- Mg2GeSiN4 (Pc): PET-OMAD-S (machine-learned potential) incompressibility 162 GPa